| Crystal | Symmetry | System | Method | Remark | Result |
|---|---|---|---|---|---|
| intermetallic Al3Li | Pm-3m, #221 | complex of one Al atom on an Li site and one Li vacancy | r2SCAN | not checked against measurements | migration volume 6.8 Å³; Vineyard attempt frequency 7.5 THz; magnitude of the saddle's imaginary frequency 3.6 THz |
| rhodium silicide RhSi | P213, #198 | Si-site vacancy | r2SCAN | not checked against measurements | migration volume 3.7 Å³; Vineyard attempt frequency 2.3 THz; magnitude of the saddle's imaginary frequency 2.1 THz |
| intermetallic Al2Ti | Cmmm, #65 | complex of one Ti atom on an Al site and one Al vacancy, a < b setting | r2SCAN | not checked against measurements; uses lower magnetic states in which it wasn't relaxed | migration volume (along b) 2.4 Å³; Vineyard attempt frequency (along b) 13 THz; magnitude of the saddle's imaginary frequency (along b) 4.6 THz |
| tantalum silicide TaSi2 | P6222, #180 | Si-site vacancy | r2SCAN | not checked against measurements | migration volume (along c) 2.3 Å³; Vineyard attempt frequency (along c) 7.0 THz; magnitude of the saddle's imaginary frequency (along c) 4.2 THz |